{"compound": "C24H36N2O6", "space_group": "P-1", "method": "r2SCAN+rVV10 shifted to the HSE06 gap", "RI at 589 nm (vibration direction 47° from b)": 1.56, "refractive index at 589 nm for light polarized at 43° to a": 1.81, "589 nm refractive index for polarization 18° off the c-axis": 2.07}
{"compound": "CsBa2BiO5", "space_group": "Immm", "method": "r2SCAN shifted to the HSE06 gap", "refractive index na at 589 nm": 2.04, "b-axis refractive index at 589 nm": 2.05, "nc(589 nm)": 2.11}
{"compound": "Na2MgHfS4", "space_group": "P2/m", "method": "r2SCAN shifted to the HSE06 gap", "589 nm refractive index for polarization 34° off the c-axis": 2.32, "refractive index at 589 nm for light polarized at 16° to a": 2.53, "b-axis refractive index at 589 nm": 2.62}
{"compound": "La2FeN3", "space_group": "C2/c", "method": "r2SCAN shifted to the HSE06 gap", "b-axis refractive index at 589 nm": 3.92, "589 nm refractive index for polarization 41° off the c-axis": 4.00, "refractive index at 589 nm for light polarized at 38° to a": 4.13}
{"compound": "Cs4Mn2PdF12", "space_group": "I41/amd", "method": "r2SCAN+U shifted to the HSE06 gap", "refractive index perpendicular to the c axis at 589 nm": 1.62, "nc(589 nm)": 1.60}
{"compound": "Cu2ZnIn2S5", "space_group": "Cm", "method": "r2SCAN shifted to the HSE06 gap", "b-axis refractive index at 589 nm": 2.65, "refractive index at 589 nm for light polarized at 46° to a": 2.80, "589 nm refractive index for polarization 31° off the c-axis": 2.83}
{"compound": "LiCrHfSe4", "space_group": "P2/m", "method": "r2SCAN shifted to the HSE06 gap", "589 nm refractive index for polarization 11° off the c-axis": 3.06, "b-axis refractive index at 589 nm": 4.28, "refractive index at 589 nm for light polarized at 11° to a": 4.28}
{"compound": "CsLiTlSb", "space_group": "R3m", "method": "r2SCAN shifted to the HSE06 gap+SOC", "refractive index perpendicular to the c axis at 589 nm": 4.04, "nc(589 nm)": 3.21}
{"compound": "Fr2RbNbTe4", "space_group": "I-42m", "method": "r2SCAN+rVV10 shifted to the HSE06 gap", "refractive index perpendicular to the c axis at 589 nm": 2.87, "nc(589 nm)": 2.88}
{"compound": "Rb2LaPrO4", "space_group": "P2/m", "method": "r2SCAN shifted to the HSE06 gap", "n(589 nm, E ⊥ ab)": 1.83, "b-axis refractive index at 589 nm": 1.92, "refractive index na at 589 nm": 1.92}
{"compound": "C24H40O6", "space_group": "P-1", "method": "r2SCAN+rVV10 shifted to the HSE06 gap", "refractive index at 589 nm for light polarized at 25° to a": 1.57, "589 nm refractive index for polarization 58° off the c-axis": 1.59, "589 nm refractive index for polarization 39° off the c-axis": 1.64}
{"compound": "Zr3PoCl7", "space_group": "P1", "method": "r2SCAN+rVV10 shifted to the HSE06 gap", "refractive index at 589 nm for light polarized at 21° to a": 2.49, "589 nm refractive index for polarization 33° off the c-axis": 2.60, "RI at 589 nm (vibration direction 56° from b)": 2.93}
{"compound": "CeSCl", "space_group": "P21/c", "method": "r2SCAN+rVV10 shifted to the HSE06 gap", "n(589 nm) for E ⊥ bc": 2.00, "nc(589 nm)": 2.09, "b-axis refractive index at 589 nm": 2.11}
{"compound": "Cr2O2ClF", "space_group": "Pmm2", "method": "r2SCAN+U+rVV10 shifted to the HSE06 gap", "refractive index na at 589 nm": 2.09, "b-axis refractive index at 589 nm": 2.08, "nc(589 nm)": 1.97}
{"compound": "YBi(AsO4)2", "space_group": "I-4m2", "method": "r2SCAN shifted to the HSE06 gap", "refractive index perpendicular to the c axis at 589 nm": 1.95, "nc(589 nm)": 2.02}
{"compound": "C20H12Cl4N2", "space_group": "P21/c", "method": "r2SCAN+rVV10 shifted to the HSE06 gap", "refractive index at 589 nm for light polarized at 3° to a": 1.67, "b-axis refractive index at 589 nm": 2.00, "refractive index at 589 nm nearly normal to the ab plane": 2.49}
{"compound": "NaUBr4", "space_group": "C2/m", "method": "r2SCAN+rVV10 shifted to the HSE06 gap", "589 nm refractive index for polarization 31° off the c-axis": 1.91, "refractive index at 589 nm for light polarized at 20° to a": 1.98, "b-axis refractive index at 589 nm": 2.29}
{"compound": "BaMn3Ti18O38", "space_group": "P-1", "method": "r2SCAN+U shifted to the HSE06 gap", "refractive index at 589 nm for light polarized at 52° to a": 1.98, "589 nm refractive index for polarization 25° off the c-axis": 2.26, "RI at 589 nm (vibration direction 34° from b)": 2.34}
{"compound": "ramsdellite titanium dioxide", "space_group": "Pnma", "method": "r2SCAN shifted to the HSE06 gap", "refractive index na at 589 nm": 2.34, "b-axis refractive index at 589 nm": 2.51, "nc(589 nm)": 2.23, "experimental value": "TiO2 (rutile, P42/mnm): refractive index = 2.616 (at 589.3 nm, in the basal plane, 293 K); TiO2 (tetragonal): refractive index = 2.903 (single crystal, at 589 nm, along c)"}
{"compound": "CrBr2Cl", "space_group": "C2/m", "method": "r2SCAN+U+rVV10 shifted to the HSE06 gap", "589 nm refractive index for polarization 37° off the c-axis": 2.13, "b-axis refractive index at 589 nm": 2.23, "refractive index at 589 nm for light polarized at 19° to a": 2.32}
{"compound": "CsRbWF6", "space_group": "P-31c", "method": "r2SCAN+U shifted to the HSE06 gap", "refractive index perpendicular to the c axis at 589 nm": 1.48, "nc(589 nm)": 1.46}
{"compound": "K2Na2IO6", "space_group": "C2/m", "method": "r2SCAN shifted to the HSE06 gap", "refractive index at 589 nm for light polarized at 44° to a": 1.45, "b-axis refractive index at 589 nm": 0.95, "589 nm refractive index for polarization 22° off the c-axis": 1.72}
{"compound": "CsAg2Br3", "space_group": "Cmcm", "method": "r2SCAN+rVV10 shifted to the HSE06 gap", "refractive index na at 589 nm": 1.94, "b-axis refractive index at 589 nm": 1.96, "nc(589 nm)": 1.93}
{"compound": "Sr3LuRhO6", "space_group": "R-3c", "method": "r2SCAN shifted to the HSE06 gap", "refractive index perpendicular to the c axis at 589 nm": 2.04, "nc(589 nm)": 2.17}
{"compound": "CsKCuAs", "space_group": "P21/m", "method": "r2SCAN+rVV10 shifted to the HSE06 gap", "refractive index at 589 nm for light polarized at 17° to a": 2.63, "589 nm refractive index for polarization 39° off the c-axis": 2.88, "b-axis refractive index at 589 nm": 3.87}
{"compound": "CaV2O(PO4)2", "space_group": "Pnma", "method": "r2SCAN+U shifted to the HSE06 gap", "refractive index na at 589 nm": 1.85, "b-axis refractive index at 589 nm": 1.82, "nc(589 nm)": 1.81}
{"compound": "CeCuOS", "space_group": "P4/nmm", "method": "r2SCAN shifted to the HSE06 gap", "refractive index perpendicular to the c axis at 589 nm": 2.58, "nc(589 nm)": 2.46}
{"compound": "Ca8AsP3Br4", "space_group": "R-3m", "method": "r2SCAN+rVV10 shifted to the HSE06 gap", "refractive index perpendicular to the c axis at 589 nm": 2.58, "nc(589 nm)": 2.46}
{"compound": "SrBi2PdO6", "space_group": "R3", "method": "r2SCAN shifted to the HSE06 gap", "refractive index perpendicular to the c axis at 589 nm": 2.88, "nc(589 nm)": 2.71}
{"compound": "Tl2BiSbTe4", "space_group": "P2/m", "method": "r2SCAN+rVV10 shifted to the HSE06 gap", "refractive index at 589 nm for light polarized at 29° to a": 6.81, "589 nm refractive index for polarization 47° off the c-axis": 7.08, "b-axis refractive index at 589 nm": 6.97}
{"compound": "MgPaPuO6", "space_group": "P-31c", "method": "r2SCAN shifted to the HSE06 gap", "refractive index perpendicular to the c axis at 589 nm": 2.23, "nc(589 nm)": 2.19}
{"compound": "Hg2GeTe4", "space_group": "I-4", "method": "r2SCAN+rVV10 shifted to the HSE06 gap", "refractive index perpendicular to the c axis at 589 nm": 4.16, "nc(589 nm)": 4.41}